First-principles data

Calculations on the coincidence interface of Mo(110) with Ti-terminated TiN(111) (14:13 heterointerface supercell, azimuthal angle 0.8°, misfit strain of 0.2% and -2.7% accommodated in TiN) with PBEsol (remark: the same calculation in r2SCAN missed its lab check; an idealized interface; its electronic or magnetic state is unsure) yield an adhesion energy of 5.25 J/m2.

With r2SCAN, we obtain for O-deficient, Al-doped monoclinic Hf$_{0.5}$Zr$_{0.5}$O$_{2}$ (P21/c), 6.25% of cation sites holding Al and 1.56% of O sites empty for charge neutrality (epitaxial constraint: polar phase (001), biaxial strain -2%, orientation of lowest energy for this phase, 1 SQS, Hf$_{15}$Zr$_{15}$Al$_{2}$O$_{63}$) (remark: not checked against measurements) a direction-averaged clamped-strain static permittivity of 18.1, a static permittivity normal to the film at fixed strain, with its long axis along the film's normal and its twofold axis in the film's plane of 15.9, a direction-averaged optical permittivity of 4.63, a minimum principal static dielectric constant (clamped, constant strain) of 15.1, an intermediate principal static dielectric constant at constant strain of 18.8 and a highest principal static relative permittivity at constant strain of 20.3.

With r2SCAN+rVV10, we obtain for butanal adsorbed on amorphous Al2O3 with 7.2 OH per nm² (1.11 nm² cell) (remark: includes a surface proton's move; one patch of a glass that a learned potential made; the slab has a lower form) a shortest oxygen–aluminum distance, from the molecule to the surface of 1.99 Å and a net Bader charge of the adsorbed molecule of 0.00 e.

With r2SCAN, we obtain for an O atom (bonded to 1 In and 3 Zn; 3.03 Å from the defect) at an O vacancy (charge +2; the missing O was bonded to 1 Ga and 3 Zn; nearest metals Zn at 1.8 Å, Zn at 2.3 Å, Zn at 2.3 Å, Ga at 2.3 Å and Ga at 3.2 Å) in a-InGaZnO (In:Ga:Zn = 1:1:4) (remark: not checked against measurements; a learned potential made the glass; includes a lasting rearrangement of the glass; without the cell's charged background, about 0.2 eV higher per unit of positive charge; with the core hole its sign may differ) an initial-state chemical shift of the O 1s binding energy from its mean in the defect-free film of 0.28 eV and a defect-induced initial-state shift in the O 1s binding energy of the same atom of 0.52 eV.

Calculations on gaseous Mo(CO)(PF3) (name: carbonyl(trifluorophosphine)molybdenum) with ωB97X-D3(BJ) (remark: a ground state's spin is unsure) yield a d(Mo–C) of 1.909 Å, a d(Mo–P) of 2.202 Å and a C–Mo–P interatomic angle of 79 degrees.

Calculations on a Ga atom (bonded to 5 O at 1.88 to 2.09 Å) in amorphous In-Ga-Zn oxide (In:Ga:Zn = 2:2:1) (defect-free, quenched sample 1) with LAK on r2SCAN geometries (remark: such values missed their lab check; a learned potential made the glass) yield a ⁷¹Ga NMR quadrupolar coupling parameter C_Q of -6.4 MHz.

With RPA@PBEsol//r2SCAN+rVV10, we obtain for SiCl$_{4}$ on C(111):H (diamond, one H per topmost C) (associative (non-dissociative) adsorption at 1.14 nm⁻²) (remark: not checked against measurements) an adsorbate binding energy E$_{b}$ (more negative = stronger binding) of -0.25 eV.

Calculations on the aqueous hydrolysis of the Si-O bond of Si(OSiH$_{3}$)$_{2}$(NH$_{2}$)-OSiH$_{3}$ (SiON cluster model) assisted by H$_{3}$PO$_{4}$ (3 additional explicit water molecules, 1 M etchant, associative mechanism) with r2SCAN-D4/SMD//B3LYP-D4 (remark: this method missed its lab check; the change with temperature is unreliable) yield a per-bond log10 TST rate (rate in s⁻¹) for 1 M etchant at T = 80 °C of 6.9 and a per-bond log10 TST rate (rate in s⁻¹) for 1 M etchant at T = 160 °C of 6.0.